DFT-LDA run on rhombohedral Bi₂LaY (R-3m), substitutional Si on the Bi site, substitution level 1/14 (remark: doubtful: it includes the strain energy of another functional's geometry) finished: substitutional energy = 1.36 eV
MACE-MPA-0 (machine-learned potential) run on monoclinic CaGe₂O₅, substitutional Ir on the Ca site, substitution level 1/4 finished: substitutional energy = 8.69 eV
DFT (r2SCAN) run on Pd3Au3Ga2 (P-62m), Zn substituting for Pd, 1 in 9 (remark: doubtful) finished: substitutional energy = 0.67 eV
DFT (r2SCAN) run on lithium niobite (LiNbO₂), substitutional Pt on the Li site, substitution level 1/8 (remark: doubtful) finished: substitutional energy = 6.06 eV
r2SCAN+SOC run on AlC₂Ta₃ MAX phase, substitutional Mo on the Ta site (3-fold site), substitution level 1/24 (remark: doubtful: it includes the strain energy of another functional's geometry) finished: substitutional energy = 0.94 eV
r2SCAN+D3(BJ) run on hexagonal MoNbSe₈Ta₂ (P-6m2), substitutional In on the Nb site, substitution level 1/4 (remark: doubtful: the cells may differ in a second way, such as a distortion that only some of them made, so their differences needn't come from the stated change) finished: substitutional energy = 3.25 eV
r2SCAN+rVV10 run on trigonal CGe₂Si₃ (P3m1), substitutional As on the Ge site (site 1 of 2), substitution level 1/8 (remark: doubtful: it includes the strain energy of another functional's geometry) finished: substitutional energy = -0.13 eV
r2SCAN+rVV10 run on Cr3Si (Pm-3n), Na substituting for Cr, 1 in 24 (remark: doubtful) finished: substitutional energy = 4.34 eV
mBEEF run on ScRh4Ga3 (R-3m), Pd substituting for Rh (8-fold site), 1 in 16 (remark: doubtful: it includes the strain energy of another functional's geometry) finished: substitutional energy = 0.52 eV
DFT (r2SCAN) run on stannite Cu₂HgSiTe₄ (I-42m), substitutional As on the Te site, substitution level 1/16 finished: substitutional energy = 0.50 eV
DFT (r2SCAN) run on monoclinic pentamolybdenum trisilicide (C2/c), substitutional C on the Si site (next to 8 Mo and 2 Si), substitution level 1/12 finished: substitutional energy = 3.07 eV
hybrid DFT (HSE06) run on tetragonal ordered Ga₀.₂₅Al₀.₇₅Sb (I-42m), substitutional Sn on the Sb site, substitution level 1/20 (remark: doubtful: it includes the strain energy of another functional's geometry) finished: substitutional energy = 1.40 eV